DFT results

- Ag2Ta4O11 (R-3c), (11-20) surface: r²SCAN+rVV10 γ<sub>surf</sub> 1.32 J/m^2
- trigonal B2 Hf1 N2 O9 Sn3 Ti2 (P312, no. 149): r2SCAN E<sub>form</sub> -2.32 eV per atom
- Ca2BiTaO6 (R3): r2SCAN net magnetization 0.00 μ_B/atom
- monoclinic Bi1 Cs1 S1 Te1 (P2<sub>1</sub>/c, no. 14): r²SCAN+rVV10 modulus of rigidity 13 GPa, Young modulus 33 GPa
- triclinic Ge15 Ir1 O48 P1 Sn7 (P1, no. 1): r²SCANh atomic volume 13.0 A^3/atom
- K24Bi7BrCl48 (P-1): HSEsol E<sub>form</sub> -1.65 eV per atom
- hexagonal Ba1 N2 Pa1 (P6<sub>3</sub>/mmc, no. 194): r²SCAN+rVV10 atomic volume 18.2 A^3/atom
- rhombohedral Cu2 Pt4 Rh1 (R-3m, no. 166): r2SCAN (remark: the magnetic order is undecided) net magnetization 0.14 μ_B/atom
- orthorhombic Al1 Fe4 Ir3 (Pmmm, no. 47): r2SCAN bulk elastic modulus 235 GPa
- monoclinic Au11 Cu5 Pd4 (C2/m, no. 12): r2SCAN net magnetization 0.00 μ_B/atom
- monoclinic Ag1 Al1 Be1 Te4 Zn1 (Pc, no. 7), carriers: holes: HSE06 minimum effective mass of holes over all directions at the HSE06 level 0.36 mₑ, HSE06-calculated hole mass m<sub>h</sub> along the highest-mass direction 1.04 mₑ, assured hole density-of-states effective mass (HSE06) 0.48 mₑ, hole Fermi surface complexity factor (HSE06) 0.9, assured hole Fermi surface complexity factor (HSE06) 0.9, min[E<sub>VB1</sub>(k) − E<sub>VB2</sub>(k)] for the top two valence bands near the VBM (HSE06) 0.06 eV
- orthorhombic Be2 H6 Mg1 (Ibam, no. 72): r2SCAN modulus of rigidity 10 GPa, Young modulus 26 GPa
- monoclinic Be1 Na2 Se4 Si1 (C2, no. 5): r²SCAN, averaged at 300 K, over all directions average effective mass of holes 0.69 mₑ
- Sc6WN8 (R-3m): r2SCAN E<sub>form</sub> -1.77 eV per atom
- trigonal In2 N3 Nb2 Ti2 (P-3m1, no. 164): r2SCAN atomic volume 13.5 A^3/atom
- tetragonal Cu29 S4 (P4mm, no. 99): r²SCAN+rVV10 E<sub>form</sub> -0.05 eV per atom
- GaTeBr (P3m1): r²SCAN+D4 atomic volume 32.5 A^3/atom
- tetragonal Al2 Mg2 N4 Sr1(120) slab (P4/m, no. 83): r2SCAN γ<sub>surf</sub> 1.41 J/m^2
- rhombohedral Cs1 Hf2 Se1 Te3 (R-3m, no. 166): r²SCAN+rVV10 modulus of rigidity 17 GPa, Young modulus 42 GPa
- hexagonal Cu1 Nb1 Se2 (P6<sub>3</sub>mc, no. 186): HSE06 computed smallest direct band-gap energy E<sub>g</sub>,dir 1.58 eV, computed energy gap including spin-orbit interaction 0.61 eV
- Nb3SiSe6 (Pnma): r²SCAN+rVV10 E<sub>form</sub> -0.95 eV per atom
- tetragonal As32 Ge15 Pb2 Zn15 (P-4, no. 81), no spin: HSE06 atomic volume 23.6 A^3/atom
- trigonal C1 Mg2 Zr2 (P-3m1, no. 164): r2SCAN bulk elastic modulus 77 GPa
- monoclinic Be4 Se5 Zn1(102) slab (P2<sub>1</sub>, no. 4): r²SCAN+rVV10 γ<sub>surf</sub> 0.61 J/m^2
- orthorhombic Al16 Cu12 Na1 O48 Th2 Tl1 (Cmmm, no. 65): r2SCAN net magnetization 0.00 μ_B/atom
- SrAu2F8 (P2/c): r²SCAN+rVV10 net magnetization 0.00 μ_B/atom
- monoclinic calcium pyroarsenate(10-1) slab (C2/c, no. 15): r2SCAN γ<sub>surf</sub> 0.65 J/m^2
- lead-tin yellow type I (Pb<sub>2</sub>SnO<sub>4</sub>) (P4<sub>2</sub>/mbc, no. 135): HSE06 E<sub>form</sub> -1.35 eV per atom
- monoclinic Ca4 S3 Te1(31-1) slab (C2/m, no. 12): r²SCAN+rVV10 γ<sub>surf</sub> 0.53 J/m^2
- trigonal S11 Sb2 Ti4 (P3, no. 143): HSE06 computed smallest direct band-gap energy E<sub>g</sub>,dir 0.21 eV, computed energy gap including spin-orbit interaction 0.21 eV
- Na3Dy4Cu24NiO32 (R-3): r²SCAN+U (remark: 4f moments left out; the magnetic order is undecided) site magnetic moment (max.) 1.73 μB, magnetisation μ<sub>0M</sub> 0.01 T, absolute spin polarisation at the Fermi level 17 %
- LiSr2Mg2ScN4 (P21/m): r2SCAN modulus of rigidity 63 GPa, Young modulus 154 GPa